Simulation summary

[r2SCAN] Al6Cu2AgNi in Cm: minimum distance between any two atoms = 2.403 angstrom
[r2SCAN] KHgS in C2/m: minimum distance between any two atoms = 2.681 angstrom
[r2SCAN] ZrHf2Sc3N6 in C2/m: minimum distance between any two atoms = 2.239 angstrom
[r2SCAN] Zn2Ni4Y2La in C2/m: minimum distance between any two atoms = 2.439 angstrom
[r2SCAN] Ga2PtHf2 in C2/m: minimum distance between any two atoms = 2.486 angstrom
[r2SCAN] Ni2VGe in P21/m: minimum distance between any two atoms = 2.317 angstrom
[HSE06] Mg2GeSiO6 in P21/c: minimum distance between any two atoms = 1.782 angstrom
[r2SCAN] AuSnAs in C2: minimum distance between any two atoms = 2.468 angstrom
[r2SCAN] RuZnO4 in P2/c: minimum distance between any two atoms = 1.810 angstrom
[r2SCAN] CuSr2 in C2/m: minimum distance between any two atoms = 2.465 angstrom
[PBEsol] Cu3YLa2O6 in C2/m: minimum distance between any two atoms = 1.795 angstrom
[PBEsol] Au3LaGe in Cm: minimum distance between any two atoms = 2.471 angstrom
[PBEsol] Gd2SCl4 in C2/c: minimum distance between any two atoms = 2.712 angstrom
[HSE06] ZnHg2Cd2S5 in Cm: minimum distance between any two atoms = 2.355 angstrom
[r2SCAN] Au8Ga3Sn2 in C2/m: minimum distance between any two atoms = 2.549 angstrom
[r2SCAN] Pd2Sc2Ge in C2/c: minimum distance between any two atoms = 2.585 angstrom
[PBEsol] NiFeB2 in P21/m: minimum distance between any two atoms = 1.795 angstrom
[HSE06] SrVO3 in P21/m: minimum distance between any two atoms = 1.726 angstrom
[PBEsol] Al2Ga3Sb5 in C2: minimum distance between any two atoms = 2.647 angstrom
[PBEsol] Pd10Mn in C2/m: minimum distance between any two atoms = 2.692 angstrom
[r2SCAN] Ga2In2As3Sb in Cm: minimum distance between any two atoms = 2.468 angstrom
[HSE06] CsZnAs in C2/m: minimum distance between any two atoms = 2.435 angstrom
[r2SCAN] Ni7Fe3 in C2/m: minimum distance between any two atoms = 2.451 angstrom
[r2SCAN] B5P2AsSb2 in C2: minimum distance between any two atoms = 1.967 angstrom